Relaxed structures from a DFT study of these cases:
- the reaction SnH3* + F* + H2(g) → SnH4* + HF(g) at a top Sn atom (originally bonded to 5 O and 1 F) on fluorinated rutile SnO2(110), with 9.3 F per nm²
- the reaction SnH4* → Sn vacancy + SnH4(g) at a top Sn atom (originally bonded to 5 O and 1 F) on fluorinated rutile SnO2(110), with 9.3 F per nm²
- the reaction Sn* + 4 F* → Sn vacancy + SnF4(g) at a top Sn atom (originally bonded to 5 O and 1 F) on fluorinated rutile SnO2(110), with 9.3 F per nm²
- the reaction Sn* + 4 F* + 4 H2(g) → Sn vacancy + SnH4(g) + 4 HF(g) at a top Sn atom (originally bonded to 5 O and 1 F) on fluorinated rutile SnO2(110), with 9.3 F per nm²
- the reaction SnH3* + F* + SiH4(g) → SnH4* + SiH3F(g) at a top Sn atom (originally bonded to 5 O and 1 F) on fluorinated rutile SnO2(110), with 9.3 F per nm²
- the reaction Sn* + 4 F* + 4 SiH4(g) → Sn vacancy + SnH4(g) + 4 SiH3F(g) at a top Sn atom (originally bonded to 5 O and 1 F) on fluorinated rutile SnO2(110), with 9.3 F per nm²
- a top Sn atom (originally bonded to 5 O and 1 F) carrying 3 H (the surface has 3 F fewer) on fluorinated rutile SnO2(110), with 9.3 F per nm²
- a top Sn atom (originally bonded to 5 O and 1 F) carrying 4 H (the surface has 4 F fewer) on fluorinated rutile SnO2(110), with 9.3 F per nm²

They can include metastable forms and reference structures, such as a clean host or a free molecule. Learned potentials proposed many of the starting structures, and made any amorphous part.

A slab (F20H4O84Sn48), relaxed in r2SCAN+rVV10 with the first 78 atoms held:
156
Lattice="11.7086 0 0 4.0184 10.9974 0 0 0 35" pbc="T T F"
F 2.622 1.834 6.001
F 5.241 3.667 6.001
F 7.865 5.499 6.001
F 10.487 7.33 6.001
F 13.108 9.16 6
F 4.019 10.996 6
F 7.162 0.92 6.77
F 9.783 2.751 6.77
F 12.404 4.586 6.769
F 3.317 6.419 6.77
F 5.939 8.251 6.77
F 8.559 10.085 6.769
Sn 11.705 0.003 7.896
Sn 2.618 1.837 7.897
Sn 5.239 3.67 7.898
Sn 7.86 5.502 7.898
Sn 10.481 7.336 7.897
Sn 13.102 9.168 7.897
O 9.626 0.187 8.003
O 4.697 1.655 8.011
O 12.247 2.02 8.004
O 7.318 3.487 8.01
O 3.159 3.853 8.006
O 9.939 5.321 8.011
O 5.781 5.686 8.006
O 12.56 7.154 8.012
O 8.402 7.519 8.005
O 3.473 8.987 8.01
O 11.023 9.352 8.005
O 6.094 10.82 8.011
Sn 5.851 0.004 8.1
Sn 8.472 1.837 8.101
Sn 11.093 3.67 8.098
Sn 13.714 5.503 8.1
Sn 4.627 7.336 8.1
Sn 7.248 9.169 8.099
O 7.161 0.921 9.353
O 9.782 2.755 9.352
O 12.402 4.587 9.352
O 3.316 6.42 9.352
O 5.937 8.254 9.352
O 8.558 10.087 9.352
O 11.704 0.006 9.982
O 2.617 1.838 9.983
O 5.239 3.671 9.983
O 7.86 5.503 9.983
O 10.481 7.336 9.983
O 13.102 9.17 9.983
Sn 1.308 0.92 11.277
Sn 3.929 2.753 11.277
Sn 6.55 4.586 11.278
Sn 9.171 6.419 11.278
Sn 11.792 8.252 11.277
Sn 14.413 10.085 11.277
O 9.217 0.772 11.363
Sn 7.162 0.921 11.416
O 5.106 1.071 11.364
O 11.839 2.604 11.364
Sn 9.783 2.753 11.415
O 7.727 2.903 11.363
O 2.751 4.437 11.364
Sn 12.404 4.586 11.414
O 10.348 4.736 11.364
O 5.373 6.27 11.362
Sn 3.317 6.42 11.415
O 12.969 6.569 11.362
O 7.994 8.103 11.363
Sn 5.938 8.252 11.415
O 3.882 8.402 11.363
O 10.614 9.936 11.362
Sn 8.559 10.085 11.415
O 6.503 10.235 11.362
O 11.706 0.004 12.594
O 2.618 1.837 12.595
O 5.239 3.671 12.595
O 7.86 5.504 12.595
O 10.482 7.336 12.595
O 13.102 9.169 12.594
O 7.152 0.892 13.396
O 9.775 2.731 13.449
O 12.404 4.57 13.449
O 3.31 6.427 13.436
O 5.96 8.282 13.452
O 8.572 10.11 13.467
Sn 2.622 1.85 14.641
O 7.294 3.532 14.645
Sn 7.855 5.504 14.635
Sn 15.724 10.994 14.641
O 9.667 0.14 14.686
O 4.661 1.711 14.716
Sn 8.418 1.798 14.737
O 12.269 1.987 14.702
Sn 5.257 3.67 14.662
Sn 11.084 3.66 14.737
O 3.192 3.841 14.709
O 9.92 5.335 14.666
Sn 13.702 5.494 14.725
O 5.788 5.665 14.679
O 12.542 7.174 14.715
Sn 10.477 7.316 14.666
Sn 4.647 7.355 14.71
O 8.427 7.489 14.693
O 3.45 9.01 14.696
Sn 13.092 9.175 14.659
O 11.044 9.28 14.73
O 6.073 10.861 14.731
Sn 5.892 0.031 14.805
Sn 7.275 9.185 14.779
O 7.182 0.929 16.009
O 9.768 2.724 16.006
O 3.311 6.438 15.985
O 12.405 4.58 16.083
O 5.925 8.256 16.075
O 8.579 10.104 16.063
O 2.592 1.921 16.715
O 7.837 5.488 16.671
O 15.71 10.993 16.73
O 5.292 3.725 16.779
O 10.479 7.189 16.763
O 13.11 9.156 16.757
Sn 1.347 0.9 17.949
Sn 9.822 2.629 17.98
Sn 3.977 2.735 17.998
Sn 3.283 6.472 17.955
Sn 11.73 8.253 17.992
Sn 14.369 10.138 18.035
O 11.874 2.541 18.122
O 10.309 4.603 18.149
Sn 6.554 4.689 18.065
Sn 9.1 6.354 18.072
O 8.026 8.132 18.087
Sn 8.678 10.154 18.105
O 6.537 10.278 18.084
F 7.82 3.009 18.176
O 2.82 4.47 18.153
Sn 12.404 4.556 18.163
O 5.279 6.311 18.175
O 12.978 6.599 18.157
Sn 5.971 8.293 18.156
O 3.826 8.437 18.171
O 4.919 1.089 18.355
O 10.574 9.744 18.368
O 9.419 0.812 18.496
F 2.493 1.942 19.326
O 7.8 5.532 19.323
F 13.132 9.101 19.342
F 4.178 10.91 19.33
F 5.254 3.71 19.356
F 10.547 7.116 19.351
F 12.438 4.573 20.081
F 5.958 8.367 20.094
H 8.413 9.933 20.079
H 6.171 10.782 21.494
Sn 7.676 10.034 21.686
H 7.724 8.462 22.313
H 4.78 0.066 22.461

A slab (F20H4O84Sn48), relaxed in r2SCAN+rVV10 with the first 78 atoms held:
156
Lattice="11.7086 0 0 4.0184 10.9974 0 0 0 35" pbc="T T F"
F 2.622 1.834 6.001
F 5.241 3.667 6.001
F 7.865 5.499 6.001
F 10.487 7.33 6.001
F 13.108 9.16 6
F 4.019 10.996 6
F 7.162 0.92 6.77
F 9.783 2.751 6.77
F 12.404 4.586 6.769
F 3.317 6.419 6.77
F 5.939 8.251 6.77
F 8.559 10.085 6.769
Sn 11.705 0.003 7.896
Sn 2.618 1.837 7.897
Sn 5.239 3.67 7.898
Sn 7.86 5.502 7.898
Sn 10.481 7.336 7.897
Sn 13.102 9.168 7.897
O 9.626 0.187 8.003
O 4.697 1.655 8.011
O 12.247 2.02 8.004
O 7.318 3.487 8.01
O 3.159 3.853 8.006
O 9.939 5.321 8.011
O 5.781 5.686 8.006
O 12.56 7.154 8.012
O 8.402 7.519 8.005
O 3.473 8.987 8.01
O 11.023 9.352 8.005
O 6.094 10.82 8.011
Sn 5.851 0.004 8.1
Sn 8.472 1.837 8.101
Sn 11.093 3.67 8.098
Sn 13.714 5.503 8.1
Sn 4.627 7.336 8.1
Sn 7.248 9.169 8.099
O 7.161 0.921 9.353
O 9.782 2.755 9.352
O 12.402 4.587 9.352
O 3.316 6.42 9.352
O 5.937 8.254 9.352
O 8.558 10.087 9.352
O 11.704 0.006 9.982
O 2.617 1.838 9.983
O 5.239 3.671 9.983
O 7.86 5.503 9.983
O 10.481 7.336 9.983
O 13.102 9.17 9.983
Sn 1.308 0.92 11.277
Sn 3.929 2.753 11.277
Sn 6.55 4.586 11.278
Sn 9.171 6.419 11.278
Sn 11.792 8.252 11.277
Sn 14.413 10.085 11.277
O 9.217 0.772 11.363
Sn 7.162 0.921 11.416
O 5.106 1.071 11.364
O 11.839 2.604 11.364
Sn 9.783 2.753 11.415
O 7.727 2.903 11.363
O 2.751 4.437 11.364
Sn 12.404 4.586 11.414
O 10.348 4.736 11.364
O 5.373 6.27 11.362
Sn 3.317 6.42 11.415
O 12.969 6.569 11.362
O 7.994 8.103 11.363
Sn 5.938 8.252 11.415
O 3.882 8.402 11.363
O 10.614 9.936 11.362
Sn 8.559 10.085 11.415
O 6.503 10.235 11.362
O 11.706 0.004 12.594
O 2.618 1.837 12.595
O 5.239 3.671 12.595
O 7.86 5.504 12.595
O 10.482 7.336 12.595
O 13.102 9.169 12.594
O 7.151 0.896 13.395
O 9.772 2.735 13.45
O 12.402 4.573 13.448
O 3.31 6.431 13.437
O 5.956 8.283 13.454
O 8.569 10.11 13.467
Sn 2.62 1.851 14.64
O 7.294 3.532 14.649
Sn 7.855 5.505 14.635
Sn 15.725 10.995 14.642
O 9.667 0.141 14.684
O 4.66 1.712 14.72
Sn 8.418 1.798 14.737
O 12.267 1.988 14.698
Sn 5.256 3.672 14.66
Sn 11.084 3.662 14.736
O 3.19 3.841 14.709
O 9.92 5.337 14.67
Sn 13.702 5.496 14.723
O 5.788 5.667 14.677
O 12.54 7.176 14.72
Sn 10.475 7.319 14.664
Sn 4.648 7.357 14.718
O 8.426 7.489 14.689
O 3.449 9.011 14.704
Sn 13.091 9.176 14.658
O 11.043 9.282 14.726
O 6.073 10.861 14.734
Sn 5.891 0.033 14.798
Sn 7.272 9.183 14.781
O 7.184 0.921 16.007
O 9.769 2.722 16.006
O 3.309 6.436 15.984
O 12.404 4.581 16.083
O 5.929 8.257 16.087
O 8.589 10.09 16.059
O 11.691 0.002 16.732
O 2.583 1.924 16.713
O 7.836 5.495 16.67
O 5.29 3.732 16.773
O 10.468 7.207 16.763
O 13.097 9.171 16.758
Sn 1.347 0.902 17.957
Sn 9.821 2.631 17.979
Sn 3.974 2.74 17.986
Sn 3.282 6.473 17.955
Sn 11.731 8.252 17.989
Sn 14.369 10.141 18.035
O 11.873 2.543 18.132
O 10.307 4.604 18.142
Sn 6.551 4.691 18.062
Sn 9.096 6.357 18.077
O 8.027 8.139 18.11
Sn 8.664 10.156 18.093
O 6.541 10.282 18.093
F 7.817 3.008 18.171
O 2.817 4.472 18.153
Sn 12.402 4.559 18.163
O 5.275 6.307 18.168
O 12.977 6.603 18.152
Sn 5.967 8.294 18.182
O 3.815 8.438 18.158
O 4.932 1.095 18.308
O 10.559 9.721 18.435
O 9.415 0.814 18.499
F 2.507 1.942 19.323
O 7.8 5.523 19.323
F 10.56 7.094 19.346
F 13.123 9.111 19.347
F 4.174 10.909 19.329
F 5.256 3.698 19.35
F 12.434 4.584 20.078
F 5.902 8.345 20.099
H 8.486 10.08 20.115
H 6.729 0.694 20.708
Sn 9.801 10.414 21.282
H 10.578 8.925 21.505
H 8.846 10.851 22.629

A slab (F20H4O84Sn48), relaxed in r2SCAN+rVV10 with the first 78 atoms held:
156
Lattice="11.7086 0 0 4.0184 10.9974 0 0 0 35" pbc="T T F"
F 2.622 1.834 6.001
F 5.241 3.667 6.001
F 7.865 5.499 6.001
F 10.487 7.33 6.001
F 13.108 9.16 6
F 4.019 10.996 6
F 7.162 0.92 6.77
F 9.783 2.751 6.77
F 12.404 4.586 6.769
F 3.317 6.419 6.77
F 5.939 8.251 6.77
F 8.559 10.085 6.769
Sn 11.705 0.003 7.896
Sn 2.618 1.837 7.897
Sn 5.239 3.67 7.898
Sn 7.86 5.502 7.898
Sn 10.481 7.336 7.897
Sn 13.102 9.168 7.897
O 9.626 0.187 8.003
O 4.697 1.655 8.011
O 12.247 2.02 8.004
O 7.318 3.487 8.01
O 3.159 3.853 8.006
O 9.939 5.321 8.011
O 5.781 5.686 8.006
O 12.56 7.154 8.012
O 8.402 7.519 8.005
O 3.473 8.987 8.01
O 11.023 9.352 8.005
O 6.094 10.82 8.011
Sn 5.851 0.004 8.1
Sn 8.472 1.837 8.101
Sn 11.093 3.67 8.098
Sn 13.714 5.503 8.1
Sn 4.627 7.336 8.1
Sn 7.248 9.169 8.099
O 7.161 0.921 9.353
O 9.782 2.755 9.352
O 12.402 4.587 9.352
O 3.316 6.42 9.352
O 5.937 8.254 9.352
O 8.558 10.087 9.352
O 11.704 0.006 9.982
O 2.617 1.838 9.983
O 5.239 3.671 9.983
O 7.86 5.503 9.983
O 10.481 7.336 9.983
O 13.102 9.17 9.983
Sn 1.308 0.92 11.277
Sn 3.929 2.753 11.277
Sn 6.55 4.586 11.278
Sn 9.171 6.419 11.278
Sn 11.792 8.252 11.277
Sn 14.413 10.085 11.277
O 9.217 0.772 11.363
Sn 7.162 0.921 11.416
O 5.106 1.071 11.364
O 11.839 2.604 11.364
Sn 9.783 2.753 11.415
O 7.727 2.903 11.363
O 2.751 4.437 11.364
Sn 12.404 4.586 11.414
O 10.348 4.736 11.364
O 5.373 6.27 11.362
Sn 3.317 6.42 11.415
O 12.969 6.569 11.362
O 7.994 8.103 11.363
Sn 5.938 8.252 11.415
O 3.882 8.402 11.363
O 10.614 9.936 11.362
Sn 8.559 10.085 11.415
O 6.503 10.235 11.362
O 11.706 0.004 12.594
O 2.618 1.837 12.595
O 5.239 3.671 12.595
O 7.86 5.504 12.595
O 10.482 7.336 12.595
O 13.102 9.169 12.594
O 7.163 0.921 13.396
O 5.936 8.251 13.447
O 8.586 10.105 13.447
O 9.767 2.742 13.451
O 12.403 4.586 13.459
O 3.307 6.413 13.458
Sn 2.614 1.847 14.643
Sn 7.854 5.512 14.64
Sn 10.489 7.328 14.643
Sn 4.021 10.993 14.638
O 9.673 0.143 14.695
O 4.653 1.696 14.69
O 12.266 1.983 14.7
O 7.293 3.546 14.694
Sn 5.244 3.661 14.661
Sn 11.082 3.662 14.743
O 3.182 3.829 14.715
O 9.911 5.351 14.7
O 5.794 5.659 14.707
O 12.546 7.182 14.716
O 8.429 7.493 14.689
O 3.452 9.007 14.708
Sn 7.269 9.183 14.707
Sn 13.095 9.177 14.66
O 11.047 9.296 14.689
O 6.079 10.854 14.688
Sn 5.901 0.039 14.77
Sn 8.427 1.806 14.763
Sn 13.706 5.497 14.785
Sn 4.621 7.332 14.751
O 7.165 0.922 16.009
O 9.761 2.737 16.017
O 5.965 8.273 16.032
O 8.571 10.093 16.021
O 12.381 4.571 16.082
O 3.322 6.423 16.073
O 2.594 1.848 16.727
O 7.839 5.562 16.721
O 10.481 7.309 16.728
O 4.063 10.962 16.721
O 5.247 3.655 16.754
O 13.088 9.181 16.753
Sn 1.301 0.927 17.982
Sn 3.934 2.725 18.022
Sn 9.668 2.674 18.018
Sn 6.583 4.561 18.003
Sn 9.173 6.41 17.985
Sn 11.766 8.265 18.021
Sn 14.398 10.126 17.998
Sn 8.684 10.173 18.019
O 11.78 2.558 18.127
O 2.766 4.41 18.102
O 10.285 4.696 18.127
O 5.415 6.264 18.082
Sn 3.313 6.415 18.132
O 12.95 6.592 18.103
Sn 5.965 8.272 18.053
O 3.887 8.444 18.086
Sn 12.37 4.562 18.169
O 8.029 8.138 18.196
O 6.548 10.257 18.193
O 9.459 0.778 18.447
O 7.814 3.123 18.441
O 4.863 1.067 18.454
O 10.528 9.709 18.454
F 5.184 3.772 19.339
F 13.178 9.084 19.34
F 2.434 1.942 19.352
F 7.804 5.716 19.358
F 10.518 7.127 19.353
F 4.201 10.871 19.361
H 5.85 8.185 19.979
F 12.374 4.566 20.087
F 3.48 6.527 20.071
H 3.512 8.821 21.49
Sn 5.049 8.135 21.603
H 5.261 6.549 22.147
H 6.173 9.216 22.319

A slab (F20H4O84Sn48), relaxed in r2SCAN+rVV10 with the first 78 atoms held:
156
Lattice="11.7086 0 0 4.0184 10.9974 0 0 0 35" pbc="T T F"
F 2.622 1.834 6.001
F 5.241 3.667 6.001
F 7.865 5.499 6.001
F 10.487 7.33 6.001
F 13.108 9.16 6
F 4.019 10.996 6
F 7.162 0.92 6.77
F 9.783 2.751 6.77
F 12.404 4.586 6.769
F 3.317 6.419 6.77
F 5.939 8.251 6.77
F 8.559 10.085 6.769
Sn 11.705 0.003 7.896
Sn 2.618 1.837 7.897
Sn 5.239 3.67 7.898
Sn 7.86 5.502 7.898
Sn 10.481 7.336 7.897
Sn 13.102 9.168 7.897
O 9.626 0.187 8.003
O 4.697 1.655 8.011
O 12.247 2.02 8.004
O 7.318 3.487 8.01
O 3.159 3.853 8.006
O 9.939 5.321 8.011
O 5.781 5.686 8.006
O 12.56 7.154 8.012
O 8.402 7.519 8.005
O 3.473 8.987 8.01
O 11.023 9.352 8.005
O 6.094 10.82 8.011
Sn 5.851 0.004 8.1
Sn 8.472 1.837 8.101
Sn 11.093 3.67 8.098
Sn 13.714 5.503 8.1
Sn 4.627 7.336 8.1
Sn 7.248 9.169 8.099
O 7.161 0.921 9.353
O 9.782 2.755 9.352
O 12.402 4.587 9.352
O 3.316 6.42 9.352
O 5.937 8.254 9.352
O 8.558 10.087 9.352
O 11.704 0.006 9.982
O 2.617 1.838 9.983
O 5.239 3.671 9.983
O 7.86 5.503 9.983
O 10.481 7.336 9.983
O 13.102 9.17 9.983
Sn 1.308 0.92 11.277
Sn 3.929 2.753 11.277
Sn 6.55 4.586 11.278
Sn 9.171 6.419 11.278
Sn 11.792 8.252 11.277
Sn 14.413 10.085 11.277
O 9.217 0.772 11.363
Sn 7.162 0.921 11.416
O 5.106 1.071 11.364
O 11.839 2.604 11.364
Sn 9.783 2.753 11.415
O 7.727 2.903 11.363
O 2.751 4.437 11.364
Sn 12.404 4.586 11.414
O 10.348 4.736 11.364
O 5.373 6.27 11.362
Sn 3.317 6.42 11.415
O 12.969 6.569 11.362
O 7.994 8.103 11.363
Sn 5.938 8.252 11.415
O 3.882 8.402 11.363
O 10.614 9.936 11.362
Sn 8.559 10.085 11.415
O 6.503 10.235 11.362
O 11.706 0.004 12.594
O 2.618 1.837 12.595
O 5.239 3.671 12.595
O 7.86 5.504 12.595
O 10.482 7.336 12.595
O 13.102 9.169 12.594
O 7.162 0.922 13.396
O 5.936 8.251 13.447
O 8.586 10.105 13.447
O 9.766 2.743 13.451
O 12.403 4.587 13.459
O 3.307 6.413 13.458
Sn 2.613 1.847 14.643
Sn 7.854 5.512 14.639
Sn 10.489 7.329 14.643
Sn 4.021 10.993 14.639
O 9.672 0.143 14.693
O 4.652 1.696 14.689
O 12.266 1.983 14.7
O 7.292 3.547 14.695
Sn 5.244 3.661 14.661
Sn 11.082 3.662 14.743
O 3.181 3.829 14.715
O 9.911 5.351 14.7
O 5.794 5.659 14.708
O 12.546 7.182 14.715
O 8.429 7.493 14.689
O 3.452 9.008 14.707
Sn 7.269 9.183 14.708
Sn 13.095 9.177 14.661
O 11.047 9.296 14.689
O 6.079 10.853 14.688
Sn 5.901 0.04 14.77
Sn 8.427 1.806 14.764
Sn 13.706 5.497 14.785
Sn 4.621 7.332 14.751
O 7.164 0.923 16.009
O 9.76 2.739 16.017
O 5.966 8.271 16.033
O 8.571 10.094 16.021
O 12.381 4.571 16.082
O 3.322 6.423 16.072
O 2.592 1.847 16.728
O 7.839 5.562 16.722
O 10.482 7.31 16.727
O 4.063 10.963 16.721
O 5.246 3.653 16.753
O 13.09 9.182 16.753
Sn 1.299 0.927 17.985
Sn 3.931 2.725 18.021
Sn 9.668 2.674 18.019
Sn 6.582 4.559 17.999
Sn 9.174 6.411 17.984
Sn 11.767 8.268 18.021
Sn 14.4 10.126 18.003
Sn 8.683 10.173 18.019
O 11.779 2.56 18.13
O 2.766 4.411 18.101
O 10.284 4.697 18.129
O 5.414 6.261 18.087
Sn 3.31 6.418 18.129
O 12.948 6.593 18.099
Sn 5.965 8.272 18.055
O 3.89 8.444 18.082
Sn 12.369 4.564 18.17
O 8.029 8.138 18.195
O 6.548 10.257 18.195
O 9.454 0.778 18.44
O 7.816 3.128 18.447
O 4.863 1.068 18.453
O 10.528 9.71 18.454
F 5.184 3.771 19.34
F 13.179 9.083 19.339
F 2.434 1.942 19.353
F 7.802 5.722 19.361
F 10.517 7.128 19.353
F 4.195 10.875 19.358
H 5.836 8.199 19.979
F 12.381 4.573 20.087
F 3.472 6.532 20.069
H 5.656 5.79 21.481
Sn 5.495 7.465 21.603
H 4.058 8.176 22.138
H 6.869 8.176 22.346

A slab (F20H4O84Sn48), relaxed in r2SCAN+rVV10 with the first 78 atoms held:
156
Lattice="11.7086 0 0 4.0184 10.9974 0 0 0 35" pbc="T T F"
F 2.622 1.834 6.001
F 5.241 3.667 6.001
F 7.865 5.499 6.001
F 10.487 7.33 6.001
F 13.108 9.16 6
F 4.019 10.996 6
F 7.162 0.92 6.77
F 9.783 2.751 6.77
F 12.404 4.586 6.769
F 3.317 6.419 6.77
F 5.939 8.251 6.77
F 8.559 10.085 6.769
Sn 11.705 0.003 7.896
Sn 2.618 1.837 7.897
Sn 5.239 3.67 7.898
Sn 7.86 5.502 7.898
Sn 10.481 7.336 7.897
Sn 13.102 9.168 7.897
O 9.626 0.187 8.003
O 4.697 1.655 8.011
O 12.247 2.02 8.004
O 7.318 3.487 8.01
O 3.159 3.853 8.006
O 9.939 5.321 8.011
O 5.781 5.686 8.006
O 12.56 7.154 8.012
O 8.402 7.519 8.005
O 3.473 8.987 8.01
O 11.023 9.352 8.005
O 6.094 10.82 8.011
Sn 5.851 0.004 8.1
Sn 8.472 1.837 8.101
Sn 11.093 3.67 8.098
Sn 13.714 5.503 8.1
Sn 4.627 7.336 8.1
Sn 7.248 9.169 8.099
O 7.161 0.921 9.353
O 9.782 2.755 9.352
O 12.402 4.587 9.352
O 3.316 6.42 9.352
O 5.937 8.254 9.352
O 8.558 10.087 9.352
O 11.704 0.006 9.982
O 2.617 1.838 9.983
O 5.239 3.671 9.983
O 7.86 5.503 9.983
O 10.481 7.336 9.983
O 13.102 9.17 9.983
Sn 1.308 0.92 11.277
Sn 3.929 2.753 11.277
Sn 6.55 4.586 11.278
Sn 9.171 6.419 11.278
Sn 11.792 8.252 11.277
Sn 14.413 10.085 11.277
O 9.217 0.772 11.363
Sn 7.162 0.921 11.416
O 5.106 1.071 11.364
O 11.839 2.604 11.364
Sn 9.783 2.753 11.415
O 7.727 2.903 11.363
O 2.751 4.437 11.364
Sn 12.404 4.586 11.414
O 10.348 4.736 11.364
O 5.373 6.27 11.362
Sn 3.317 6.42 11.415
O 12.969 6.569 11.362
O 7.994 8.103 11.363
Sn 5.938 8.252 11.415
O 3.882 8.402 11.363
O 10.614 9.936 11.362
Sn 8.559 10.085 11.415
O 6.503 10.235 11.362
O 11.706 0.004 12.594
O 2.618 1.837 12.595
O 5.239 3.671 12.595
O 7.86 5.504 12.595
O 10.482 7.336 12.595
O 13.102 9.169 12.594
O 7.171 0.929 13.402
O 5.932 8.25 13.434
O 8.597 10.114 13.442
O 9.763 2.741 13.46
O 12.399 4.585 13.463
O 3.294 6.406 13.458
Sn 2.614 1.847 14.643
Sn 7.853 5.515 14.638
Sn 10.488 7.328 14.644
Sn 4.022 10.993 14.637
O 9.674 0.14 14.706
O 4.654 1.696 14.69
O 12.269 1.979 14.706
O 7.29 3.551 14.711
Sn 5.242 3.662 14.66
O 3.178 3.829 14.711
O 9.907 5.354 14.711
O 5.79 5.662 14.695
O 12.544 7.181 14.716
Sn 4.61 7.325 14.728
O 8.428 7.499 14.666
O 3.453 9.005 14.698
Sn 7.276 9.189 14.675
Sn 13.095 9.176 14.659
O 11.047 9.297 14.687
O 6.083 10.851 14.672
Sn 5.905 0.042 14.771
Sn 8.432 1.811 14.797
Sn 11.076 3.657 14.758
Sn 13.703 5.495 14.8
O 7.157 0.912 16.021
O 9.771 2.733 16.048
O 5.967 8.273 15.982
O 8.562 10.086 16.025
O 12.383 4.571 16.081
O 3.335 6.432 16.093
O 2.613 1.817 16.728
O 5.213 3.691 16.748
O 7.812 5.619 16.716
O 10.456 7.342 16.729
O 13.109 9.149 16.75
O 4.093 10.93 16.717
Sn 1.296 0.933 17.986
Sn 3.931 2.727 18.024
Sn 6.572 4.58 17.984
Sn 9.175 6.408 17.988
Sn 5.974 8.278 17.959
Sn 11.766 8.265 18.022
Sn 14.415 10.108 17.987
Sn 8.684 10.174 18.025
O 11.796 2.561 18.096
Sn 9.677 2.688 18.082
O 2.76 4.403 18.089
O 10.291 4.716 18.093
O 5.436 6.307 18.148
O 12.939 6.591 18.084
O 3.937 8.45 18.144
Sn 12.37 4.564 18.166
Sn 3.307 6.413 18.171
O 8.002 8.133 18.244
O 6.533 10.234 18.234
O 7.761 3.098 18.303
O 9.428 0.74 18.372
O 4.863 1.066 18.467
O 10.527 9.712 18.47
F 5.185 3.776 19.331
F 13.18 9.082 19.334
F 2.44 1.934 19.353
F 7.839 5.658 19.356
F 10.51 7.138 19.353
F 4.168 10.92 19.356
H 9.697 2.698 20.096
F 12.342 4.549 20.081
F 3.378 6.472 20.081
H 7.274 1.051 20.272
Sn 8.679 1.554 21.061
H 9.788 0.345 21.505
H 8.37 2.633 22.354
